{"formula": "EtOH adsorbed on a free monolayer of MoSe2", "case": "undissociated, 0.66 molecules/nm²", "xc": "r2SCAN+rVV10", "substrate deformation energy E_def,sub [eV]": 0.00, "adsorbate strain energy (distortion/interaction analysis) [eV]": 0.00, "interaction energy of the deformed adsorbate and surface [eV]": -0.29, "non-local van der Waals contribution to the adsorption energy [eV]": -0.19}
{"formula": "CF4/Pt(111), clean surface", "case": "undissociated, 0.94 molecules/nm²", "xc": "r2SCAN+rVV10", "substrate deformation energy E_def,sub [eV]": 0.00, "adsorbate strain energy (distortion/interaction analysis) [eV]": 0.00, "interaction energy of the deformed adsorbate and surface [eV]": -0.27, "non-local van der Waals contribution to the adsorption energy [eV]": -0.20, "ZPE change on adsorption [eV]": 0.01, "ω_max of the adsorbate (harmonic) [1/cm]": 1242}
{"formula": "O2 adsorbed on fluorinated monoclinic ZrO2(001), with 7.5 bridging F per nm²", "case": "coverage 0.93 per nm², intact", "xc": "r2SCAN+rVV10", "substrate deformation energy E_def,sub [eV]": 0.02, "adsorbate strain energy (distortion/interaction analysis) [eV]": 0.00, "interaction energy of the deformed adsorbate and surface [eV]": -0.30, "non-local van der Waals contribution to the adsorption energy [eV]": -0.12, "ZPE change on adsorption [eV]": 0.03, "ω_max of the adsorbate (harmonic) [1/cm]": 1618}
{"formula": "NH2 on clean GaSb(110)", "case": "undissociated, 0.63 molecules/nm²", "xc": "r2SCAN+rVV10", "substrate deformation energy E_def,sub [eV]": 0.92, "adsorbate strain energy (distortion/interaction analysis) [eV]": 0.04, "interaction energy of the deformed adsorbate and surface [eV]": -3.03, "non-local van der Waals contribution to the adsorption energy [eV]": -0.10, "ZPE change on adsorption [eV]": 0.16, "ω_max of the adsorbate (harmonic) [1/cm]": 3603}
{"formula": "MeOH adsorbed on GaAs(110), with one OH on each top Ga and one H on each top As", "case": "undissociated, 0.74 molecules/nm²", "xc": "r2SCAN+rVV10", "remark": "the surface is metastable, as it has a lower form", "substrate deformation energy E_def,sub [eV]": 0.07, "adsorbate strain energy (distortion/interaction analysis) [eV]": 0.02, "interaction energy of the deformed adsorbate and surface [eV]": -0.86, "non-local van der Waals contribution to the adsorption energy [eV]": -0.14, "ZPE change on adsorption [eV]": 0.05, "ω_max of the adsorbate (harmonic) [1/cm]": 3268}
{"formula": "NH2/Ag(111), clean surface", "case": "undissociated, 0.87 molecules/nm²", "xc": "r2SCAN+rVV10", "substrate deformation energy E_def,sub [eV]": 0.09, "adsorbate strain energy (distortion/interaction analysis) [eV]": 0.02, "interaction energy of the deformed adsorbate and surface [eV]": -2.01, "non-local van der Waals contribution to the adsorption energy [eV]": -0.16, "ZPE change on adsorption [eV]": 0.16, "ω_max of the adsorbate (harmonic) [1/cm]": 3553}
{"formula": "SiH3(NMe2) adsorbed on bare β-Si3N4(10-10)", "case": "undissociated, 0.76 molecules/nm²", "xc": "r2SCAN+rVV10", "remark": "at best metastable, as a reacted form is lower in r2SCAN+rVV10", "substrate deformation energy E_def,sub [eV]": 0.57, "adsorbate strain energy (distortion/interaction analysis) [eV]": 0.40, "interaction energy of the deformed adsorbate and surface [eV]": -3.66, "non-local van der Waals contribution to the adsorption energy [eV]": -0.39}
{"formula": "WF6 adsorbed on fluorinated hexagonal La2O3(0001), with 15.0 F per nm²", "case": "coverage 0.83 per nm², intact", "xc": "r2SCAN+rVV10", "remark": "one of several forms of this termination; the surface is metastable, as it has a lower form", "substrate deformation energy E_def,sub [eV]": 0.44, "adsorbate strain energy (distortion/interaction analysis) [eV]": 1.34, "interaction energy of the deformed adsorbate and surface [eV]": -2.54, "non-local van der Waals contribution to the adsorption energy [eV]": -0.44}
{"formula": "TaCl5 adsorbed on hydroxylated m-HfO2(001), 7.6 bridging OH nm⁻²", "case": "undissociated, 0.95 molecules/nm²", "xc": "r2SCAN+rVV10", "substrate deformation energy E_def,sub [eV]": 2.37, "adsorbate strain energy (distortion/interaction analysis) [eV]": 3.83, "interaction energy of the deformed adsorbate and surface [eV]": -8.49, "non-local van der Waals contribution to the adsorption energy [eV]": -0.73, "ZPE change on adsorption [eV]": 0.03, "ω_max of the adsorbate (harmonic) [1/cm]": 381}
{"formula": "CH4 adsorbed on zinc-blende ZnS(110), with one H2S for each top Zn, a third of them split into SH and H", "case": "undissociated, 0.82 molecules/nm²", "xc": "r2SCAN+rVV10", "substrate deformation energy E_def,sub [eV]": 0.00, "adsorbate strain energy (distortion/interaction analysis) [eV]": 0.00, "interaction energy of the deformed adsorbate and surface [eV]": -0.18, "non-local van der Waals contribution to the adsorption energy [eV]": -0.11, "ZPE change on adsorption [eV]": 0.03, "ω_max of the adsorbate (harmonic) [1/cm]": 3150}
{"formula": "O3 adsorbed on fluorinated bixbyite Y2O3(111), with 9.3 F per nm²", "case": "coverage 0.52 per nm², intact", "xc": "r2SCAN+rVV10", "remark": "the gap nearly closes, so it's sensitive to the cell and method; one of several forms of this termination", "substrate deformation energy E_def,sub [eV]": 0.43, "adsorbate strain energy (distortion/interaction analysis) [eV]": 0.12, "interaction energy of the deformed adsorbate and surface [eV]": -1.45, "non-local van der Waals contribution to the adsorption energy [eV]": -0.18, "ZPE change on adsorption [eV]": 0.03, "ω_max of the adsorbate (harmonic) [1/cm]": 1109}
{"formula": "ZrCl4 on clean IrO2(110)", "case": "undissociated, 0.83 molecules/nm²", "xc": "r2SCAN+rVV10", "remark": "partly dissociated, with a bond stretched by over 18%; the thin slab distorts; at best metastable, as a reacted form is lower in r2SCAN+rVV10", "substrate deformation energy E_def,sub [eV]": 0.70, "adsorbate strain energy (distortion/interaction analysis) [eV]": 4.03, "interaction energy of the deformed adsorbate and surface [eV]": -9.36, "non-local van der Waals contribution to the adsorption energy [eV]": -0.71, "ZPE change on adsorption [eV]": 0.04, "ω_max of the adsorbate (harmonic) [1/cm]": 388}
{"formula": "C2H6 adsorbed on bare rutile SnO2(110)", "case": "coverage 0.78 per nm², intact", "xc": "r2SCAN+rVV10", "substrate deformation energy E_def,sub [eV]": 0.04, "adsorbate strain energy (distortion/interaction analysis) [eV]": 0.08, "interaction energy of the deformed adsorbate and surface [eV]": -0.69, "non-local van der Waals contribution to the adsorption energy [eV]": -0.25}
{"formula": "Hf(NMe2)4 adsorbed on hydroxylated tetragonal SrTiO3(001), SrO-ended, with 3.3 OH that bridge two Sr and 3.3 lattice OH per nm²", "case": "undissociated, 0.83 molecules/nm²", "xc": "r2SCAN+rVV10", "remark": "the real surface's reconstruction is left out; the surface is metastable, as it has a lower form; a bond of the surface opens", "substrate deformation energy E_def,sub [eV]": 1.22, "adsorbate strain energy (distortion/interaction analysis) [eV]": 2.83, "interaction energy of the deformed adsorbate and surface [eV]": -6.11, "non-local van der Waals contribution to the adsorption energy [eV]": -1.09}
{"formula": "MoO2Cl2 adsorbed on the bare W2N(001) surface (tetragonal, β-Mo2N structure)", "case": "undissociated, 0.68 molecules/nm²", "xc": "r2SCAN+rVV10", "remark": "the surface is metastable, as it has a lower form", "substrate deformation energy E_def,sub [eV]": 0.76, "adsorbate strain energy (distortion/interaction analysis) [eV]": 5.31, "interaction energy of the deformed adsorbate and surface [eV]": -13.02, "non-local van der Waals contribution to the adsorption energy [eV]": -0.71, "ZPE change on adsorption [eV]": 0.04, "ω_max of the adsorbate (harmonic) [1/cm]": 699}
{"formula": "ZnEt2 adsorbed on Ge(100)-(2×1), with one SH and one H on each dimer, and every SH on the same side of the row", "case": "undissociated, 0.78 molecules/nm²", "xc": "r2SCAN+rVV10", "remark": "at best metastable, as a reacted form is lower in r2SCAN+rVV10", "substrate deformation energy E_def,sub [eV]": 0.02, "adsorbate strain energy (distortion/interaction analysis) [eV]": 0.04, "interaction energy of the deformed adsorbate and surface [eV]": -0.74, "non-local van der Waals contribution to the adsorption energy [eV]": -0.39}
{"formula": "SiMe3(NMe2) adsorbed on GaN(10-10), with one OH on each top Ga and one H on each top N", "case": "undissociated, 1.01 molecules/nm²", "xc": "r2SCAN+rVV10", "substrate deformation energy E_def,sub [eV]": 0.13, "adsorbate strain energy (distortion/interaction analysis) [eV]": 0.03, "interaction energy of the deformed adsorbate and surface [eV]": -0.96, "non-local van der Waals contribution to the adsorption energy [eV]": -0.43}
{"formula": "Ta(NtBu)(NEt2)3 adsorbed on bare Pd(111)", "case": "undissociated, 0.61 molecules/nm²", "xc": "r2SCAN+rVV10", "substrate deformation energy E_def,sub [eV]": 0.23, "adsorbate strain energy (distortion/interaction analysis) [eV]": 3.65, "interaction energy of the deformed adsorbate and surface [eV]": -6.96, "non-local van der Waals contribution to the adsorption energy [eV]": -1.87}
{"formula": "pyridine adsorbed on AlN(0001), with OH on three in four of the top Al atoms and H2O on the rest", "case": "undissociated, 1.00 molecules/nm²", "xc": "r2SCAN+rVV10", "remark": "the slab has an unscreened polarization field; the surface is metastable, as it has a lower form", "substrate deformation energy E_def,sub [eV]": 0.60, "adsorbate strain energy (distortion/interaction analysis) [eV]": 0.02, "interaction energy of the deformed adsorbate and surface [eV]": -1.23, "non-local van der Waals contribution to the adsorption energy [eV]": -0.25}
{"formula": "OH/Cu(110), clean surface", "case": "undissociated, 0.93 molecules/nm²", "xc": "r2SCAN+rVV10", "substrate deformation energy E_def,sub [eV]": 0.09, "adsorbate strain energy (distortion/interaction analysis) [eV]": 0.00, "interaction energy of the deformed adsorbate and surface [eV]": -3.56, "non-local van der Waals contribution to the adsorption energy [eV]": -0.10, "ZPE change on adsorption [eV]": 0.13, "ω_max of the adsorbate (harmonic) [1/cm]": 3787}
{"formula": "acetylacetone (enol) adsorbed on α-cristobalite SiO2(101) with 4.9 NH2 per nm²", "case": "undissociated, 0.61 molecules/nm²", "xc": "r2SCAN+rVV10", "remark": "the surface is metastable, as it has a lower form", "substrate deformation energy E_def,sub [eV]": 0.07, "adsorbate strain energy (distortion/interaction analysis) [eV]": 0.03, "interaction energy of the deformed adsorbate and surface [eV]": -0.72, "non-local van der Waals contribution to the adsorption energy [eV]": -0.30}
{"formula": "SiH2Cl2 adsorbed on fluorinated wurtzite ZnO(0001), with 5.6 bridging F per nm²", "case": "coverage 0.92 per nm², intact", "xc": "r2SCAN+rVV10", "remark": "the slab has an unscreened polarization field; at best metastable, as a reacted form is lower in r2SCAN+rVV10; a bond of the surface opens", "substrate deformation energy E_def,sub [eV]": 1.64, "adsorbate strain energy (distortion/interaction analysis) [eV]": 1.68, "interaction energy of the deformed adsorbate and surface [eV]": -4.48, "non-local van der Waals contribution to the adsorption energy [eV]": -0.33, "ZPE change on adsorption [eV]": 0.07, "ω_max of the adsorbate (harmonic) [1/cm]": 2124}
{"formula": "Pt(MeCp)Me3 adsorbed on bare In0.5Ga0.5As(110)", "case": "undissociated, 0.69 molecules/nm²", "xc": "r2SCAN+rVV10", "remark": "partly dissociated, with a bond stretched by over 18%; the alloy is an ordered stand-in", "substrate deformation energy E_def,sub [eV]": 0.61, "adsorbate strain energy (distortion/interaction analysis) [eV]": 2.39, "interaction energy of the deformed adsorbate and surface [eV]": -4.03, "non-local van der Waals contribution to the adsorption energy [eV]": -0.61}
{"formula": "OH/Nb(110), clean surface", "case": "undissociated, 0.81 molecules/nm²", "xc": "r2SCAN+rVV10", "substrate deformation energy E_def,sub [eV]": 0.09, "adsorbate strain energy (distortion/interaction analysis) [eV]": 0.01, "interaction energy of the deformed adsorbate and surface [eV]": -5.30, "non-local van der Waals contribution to the adsorption energy [eV]": -0.13, "ZPE change on adsorption [eV]": 0.13, "ω_max of the adsorbate (harmonic) [1/cm]": 3775}